Zr4Ta3TiGe4 [I-42m] by MS-B86bl → average volume per atom 18 Å3/atom
Hf2RhAl3 [R-3m] by DFT (LDA) → electronic DOS in a window of about ±0.2 eV centered on the Fermi energy 0.799 states/eV per atom
Ir3Zn [I4/mmm] by DFT-PBEsol → minimum optical phonon frequency ω_min at the Γ point (imaginary modes negative) 138.8 cm^-1, phonon contribution to the basal-plane electrical resistivity at room temperature 7.754 uOhm cm, c-axis ρ_e-ph at room temperature 13.71 uOhm cm, EPC constant λ 0.214, electron mean free path λ (300 K) 11.94 nm
Al2HfO5 [C2/c] by SevenNet-0 (machine-learned potential) → minimum optical phonon frequency ω_min at the Γ point (imaginary modes negative) 99.33 cm^-1
TaRu5Si4 [P4/mmm], -1.5% biaxial strain in the (110) plane by r²SCAN+SOC → electronic DOS in a window of about ±0.2 eV centered on the Fermi energy 0.329 states/eV per atom, average in-plane stress (tensile positive) -6.388 GPa
InAlN2 [P-4m2], at 6 GPa by DFT-PBEsol → minimum optical phonon frequency ω_min at the Γ point (imaginary modes negative) 201.4 cm^-1
Pb2TiNbO6 [P4/mmm], under biaxial strain of +1% in the (001) plane by HISS → average volume per atom 13 Å3/atom
In3BN2P2 [P3m1] by TM → average volume per atom 17 Å3/atom
Na2BeGeSe3S [P1] by DFT-HSE06 (remark: doubtful: it includes the strain energy of another functional's geometry) → enthalpy of mixing ΔH_mix from the I-4 end members Na2BeGeSe4 and Na2BeGeS4 1.166 meV atom⁻¹
IrPt4 [I4/m] by DFT-HSE06 → average volume per atom 15 Å3/atom
CsInW2O8 [P-3m1], under biaxial strain of -1% in the (10-10) plane by DFT-r2SCAN → lattice parameter c 8.040 Å, crystallographic density D_x 5.112 g/cm³, ⟨d_NN⟩ 1.917 Å, shortest In–X distance (X in the first shell) 2.125 Å, longest center-to-vertex distance in the In coordination polyhedron 2.131 Å, strain perpendicular to the (10-10) plane 0.628 %
perovskite KZnF3 [Pm-3m], at 15 GPa by HSE06+BSE → E_b^exc of the direct-exciton ground state 1.742 eV, optical gap (lowest bright exciton) 8.130 eV, n at 589 nm including e–h interaction 1.565; vs expt.: KZnF3 (Pm-3m) at ambient pressure: refractive index 1.53 (at 589 nm)